Simulation summary

methyl-terminated amorphous SiO₂ with residual OH (2.8 Si-CH₃ and 1.4 OH per nm²), a model of SiOCH, bis(ethylcyclopentadienyl)ruthenium adsorbed on a full inhibitor layer of (dimethylamino)dimethyl(octyl)silane (bound by SiMe2(nOct)(NMe2) + H* → SiC10H23* + C2H7N; 0.7 per nm²), 1.45 nm² supercell by transition-state theory on ωB97M-V//r²SCAN+rVV10 (remark: not checked against measurements; one patch of a glass that a learned potential made; the slab may have a lower form; with estimated vibrations) => k_B T² d ln k_des/dT for molecular desorption at 250 °C 0.70 eV, log10 k_des (k_des in s⁻¹) for desorption of the intact molecule at 150 °C 9.9, log10 k_des (k_des in s⁻¹) for desorption of the intact molecule at 250 °C 11.5, log10 k_des (k_des in s⁻¹) for desorption of the intact molecule at 350 °C 12.6
a-Si₃N₄ with 4.3 NH₂/nm² and 4.3 NH/nm², Mo(CO)6 adsorbed on a full inhibitor layer of butyltrihydroxysilane (bound by Si(nBu)(OH)3 + NH2* → SiC4H11O3* + NH3; 3.4 per nm²), 1.16 nm² supercell by transition-state theory on optB88-vdW//r²SCAN+rVV10 (remark: not checked against measurements; one patch of a glass that a learned potential made; the slab has a lower form; with estimated vibrations) => k_B T² d ln k_des/dT for molecular desorption at 250 °C 0.58 eV, log10 k_des (k_des in s⁻¹) for desorption of the intact molecule at 150 °C 9.5, log10 k_des (k_des in s⁻¹) for desorption of the intact molecule at 250 °C 10.8, log10 k_des (k_des in s⁻¹) for desorption of the intact molecule at 350 °C 11.7